First-principles data

crystal  system  method  remark  result
the reaction RuO3(OH)* → RuO4* + H* on Ru(10-15)  -  harmonic transition-state theory on r2SCAN+rVV10//rev-vdW-DF2  the same calculation in rev-vdW-DF2 missed its lab check on barriers  200 °C forward rate constant, log10(k/s⁻¹) 3.3; 300 °C forward rate constant, log10(k/s⁻¹) 5.0; 400 °C forward rate constant, log10(k/s⁻¹) 6.2; log10 of the reverse rate constant in s⁻¹ at 300 °C, per site at unit coverages 2.9
dissociation of adsorbed Mo(cyclo[C(CH2CH2)CHCHCHCH]) into Mo* and cyclo[C(CH2CH2)CHCHCHCH]* on Mo(110)  -  harmonic transition-state theory on optB88-vdW//rev-vdW-DF2  the same calculation in rev-vdW-DF2 missed its lab check on barriers; the barrier may be far too high, as the path may not begin at the reactant's lowest pose; DFT didn't follow the whole path  200 °C forward rate constant, log10(k/s⁻¹) 4.0; 300 °C forward rate constant, log10(k/s⁻¹) 5.6; 400 °C forward rate constant, log10(k/s⁻¹) 6.7; log10 of the reverse rate constant in s⁻¹ at 300 °C, per site at unit coverages 3.8
the reaction CH3C(O)NCH2* + O* → CH3C(O)NCH* + OH* on Rh(111)  -  harmonic transition-state theory on rev-vdW-DF2  this method missed its lab check on barriers  log10 of the forward rate constant in s⁻¹ at 200 °C, per site at unit coverages -1.2; log10 of the forward rate constant in s⁻¹ at 300 °C, per site at unit coverages 1.4; log10 of the forward rate constant in s⁻¹ at 400 °C, per site at unit coverages 3.2; log10 of the reverse rate constant in s⁻¹ at 300 °C, per site at unit coverages 3.8
Ta(CH3)(NH3)Cl2* dissociation into Ta(NH3)Cl2* + CH3* on the nitrogen-terminated (10-11) surface of ε-TaN  -  harmonic transition-state theory on RPBE//rev-vdW-DF2  -  200 °C forward rate constant, log10(k/s⁻¹) 9.9; 300 °C forward rate constant, log10(k/s⁻¹) 10.6; 400 °C forward rate constant, log10(k/s⁻¹) 11.1; log10 of the reverse rate constant in s⁻¹ at 300 °C, per site at unit coverages 2.8
Al–acac cleavage in Al(N(CH3)2)2(acac)* yielding Al(N(CH3)2)2* + acac* on the Al/Ir-terminated IrAl(110) slab  acac: acetylacetonate  harmonic transition-state theory on r2SCAN+rVV10//rev-vdW-DF2  the same calculation in rev-vdW-DF2 missed its lab check on barriers; the saddle has no imaginary mode on a rigid slab; the barrier may be too low, as DFT didn't follow the whole path  200 °C forward rate constant, log10(k/s⁻¹) 3.9; 300 °C forward rate constant, log10(k/s⁻¹) 5.9; 400 °C forward rate constant, log10(k/s⁻¹) 7.4; log10 of the reverse rate constant in s⁻¹ at 300 °C, per site at unit coverages 8.0; base-10 logarithm of the reactive sticking coefficient at 300 °C 0.0
surface reaction SiI3OC(CH3)(CHC(CH3)(O))(ads) → acac(ads) + SiI3(ads) on CoSi2(111) with Si termination  acac: acetylacetonate  harmonic transition-state theory on optB88-vdW//rev-vdW-DF2  the same calculation in rev-vdW-DF2 missed its lab check on barriers; a lower, chelated state may have been missed; only an estimate, as no saddle converged  200 °C forward rate constant, log10(k/s⁻¹) 6.6; 300 °C forward rate constant, log10(k/s⁻¹) 7.9; 400 °C forward rate constant, log10(k/s⁻¹) 8.8
surface decomposition of NH3* to NH2* + H* on the Si termination of TiSi2(111) in the C54 phase  -  harmonic transition-state theory on r2SCAN+rVV10//rev-vdW-DF2  the same calculation in rev-vdW-DF2 missed its lab check on barriers  200 °C forward rate constant, log10(k/s⁻¹) 3.9; 300 °C forward rate constant, log10(k/s⁻¹) 5.4; 400 °C forward rate constant, log10(k/s⁻¹) 6.4; log10 of the reverse rate constant in s⁻¹ at 300 °C, per site at unit coverages 1.5; base-10 logarithm of the reactive sticking coefficient at 300 °C -4.5
WO2Cl2_ads + AlH3_ads → AlH3Cl_ads + WO2Cl_ads over W(110)  -  harmonic transition-state theory on rev-vdW-DF2  this method missed its lab check on barriers; a pose with a barely broken bond is lower  log10 of the forward rate constant in s⁻¹ at 200 °C, per site at unit coverages 0.9; log10 of the forward rate constant in s⁻¹ at 300 °C, per site at unit coverages 2.9; log10 of the forward rate constant in s⁻¹ at 400 °C, per site at unit coverages 4.4
reaction Ni(dmap)2* → Ni(dmap)* + dmap* on Ni-terminated δ-Ni2Si(100) (axes b < a < c)  dmap: 1-dimethylamino-2-propoxide  harmonic transition-state theory on rev-vdW-DF2  this method missed its lab check on barriers; DFT didn't follow the whole path  200 °C forward rate constant, log10(k/s⁻¹) 9.4; 300 °C forward rate constant, log10(k/s⁻¹) 10.1; 400 °C forward rate constant, log10(k/s⁻¹) 10.6; log10 of the reverse rate constant in s⁻¹ at 300 °C, per site at unit coverages -5.5; base-10 logarithm of the reactive sticking coefficient at 300 °C 0.0
CHCHCHCHC(C)O* → CCHCHCHC(C)O* + H* on Ir(211)  -  harmonic transition-state theory on rev-vdW-DF2  this method missed its lab check on barriers  200 °C forward rate constant, log10(k/s⁻¹) 5.6; 300 °C forward rate constant, log10(k/s⁻¹) 6.8; 400 °C forward rate constant, log10(k/s⁻¹) 7.7; log10 of the reverse rate constant in s⁻¹ at 300 °C, per site at unit coverages 5.0